First-principles data

formula, symmetry, case, theory, remark, energy of formation [eV]
Si2CGe, Pmc21, "neutral Si vacancy (site 2 of 2), 32-atom cell, from the pure elements", PBE+D3(BJ), doubtful: it includes the strain energy of another functional's geometry, 1.31
Al₂CuMg, "Cmcm, orthorhombic", "neutral V_Mg defect, pure-element reservoirs, 32-atom supercell", DFT-r2SCAN, -, 1.42
Rb2PbCl6, Fm-3m, "neutral Rb vacancy, 36-atom cell, from the pure elements", DFT-r2SCAN, doubtful: the cell's symmetry or starting geometry may have kept it from a lower structure, 6.06
ordered Zr₀.₄Ti₀.₆N, "R3̄m, rhombohedral", "neutral Hᵢ defect, pure-element reservoirs, 40-atom supercell", PET-OMat-S (machine-learned potential), -, 1.67
NbTi3C2Si2, Pmm2, "neutral Si-on-Nb antisite, 32-atom cell, from the pure elements", PET-OMAD-S (machine-learned potential), -, 0.34
delta-TiN, -, "neutral V_N defect, supercell of 32 atoms, under nitrogen-rich conditions", DFT-PBEsol, -, 2.92
Al₂CoRu, "P4/mmm, tetragonal", "neutral V_Ru defect, pure-element reservoirs, 32-atom supercell", DFT-r2SCAN, -, 1.86
ordered Cd₀.₇₅Zn₀.₂₅Te, "P3m1, trigonal", "neutral V_Zn defect, pure-element reservoirs, 32-atom supercell", DFT-PBE, -, 2.25